Compound; Symmetry; Theory; Result
Sc₆RuSe₂; P6̄2m, hexagonal; PBEsol; magnetization M 0.00 μ_B/atom
Sc₂S₃; R3̄c, rhombohedral; r²SCAN+rVV10; "shear modulus μ 39 GPa; Young's modulus 102 GPa"
Ag₃AsSe₄; Pmn2₁, orthorhombic; HSE06; "highest Γ-point phonon frequency without LO–TO splitting (HSE06) 291 cm-1; HSE06 IIR of the most intense line 167 km/mol per formula unit; volume-normalised total infrared band strength at the HSE06 level 3.31 km/mol per Å³; HSE06 intensity of the strongest IR band as a share of the total IR intensity 24 %; position of the strongest IR peak (HSE06) 273 cm-1"
CdZn₂TeIBr₃; C222₁, orthorhombic; r²SCAN; "shear modulus μ 7 GPa; Young's modulus 17 GPa"